Calculated properties

AlGaIn2Sb3As in P1; r2SCAN meta-GGA; maximum first-shell bond length around aluminum 2.684 Å
TlRb3Cl4 in I4/mmm; r2SCAN meta-GGA; volume 35.3 Å³ per atom
GaO in Imm2, +1% uniaxial strain along [010]; GGA-PBEsol; computed band gap Eg 1.43 eV
V3HfC4 in Pmm2; GGA-PBEsol (remark: without LO-TO splitting); maximum zone-center phonon frequency (no LO-TO splitting) 715 cm^-1
Pt2HfS4Se2 in P-3m1, at the lattice parameters of HfSn2S4Se2; rVV10 (remark: without LO-TO splitting); maximum zone-center phonon frequency (no LO-TO splitting) 296 cm^-1
Zr2AuAg in Cmmm, on the lattice of Zr2AuZn; MS-PBEl; DOS near EF (about ±0.2 eV) 0.920 states/eV per atom; average band velocity magnitude at EF 5.247 10⁵ m/s
SnGe9 in Cm; HSE12s; volume 24.0 Å³ per atom
GaB4As3PSb in P1, ε_[100] = -2.4%, uniaxial; SG4; E_strain 5.091 meV atom⁻¹; tension-positive uniaxial stress -4.324 GPa
CaBaAsF in P4/nmm; r2SCAN meta-GGA; ΔEf -2.39 eV per atom
double antiperovskite Na6OSI2; r2SCAN meta-GGA; directionally averaged hole effective mass (harmonic mean) 1.250 m₀
Ni2AuSn in Fm-3m; r2SCAN meta-GGA; incompressibility 167 GPa
LaO in Fm-3m; HSE06 hybrid DFT; computed band gap Eg 0.00 eV; vs measured: band gap = 0 eV (NaCl type, metallic, no gap)
Se2PtS6 in C2/m; HSE06+D3(BJ); computed band gap Eg 1.12 eV
La4Pd3PtBi4 in P-43m; PET-OMat-S (machine-learned potential); lowest q = 0 optical phonon frequency ν_opt (minus sign if imaginary) 59.60 cm^-1
ZnO in I4/m; r2SCAN+D3(BJ)-ATM (remark: doubtful: it includes the strain energy of another functional's geometry); ΔEf -1.51 eV per atom; vs measured: ZnO (zincite, P63mc): formation enthalpy = -348 kJ/mol (298 K)
ordered Hf0.25Ti0.75O2 in C222; r2SCAN meta-GGA (remark: without LO-TO splitting); maximum zone-center phonon frequency (no LO-TO splitting) 843 cm^-1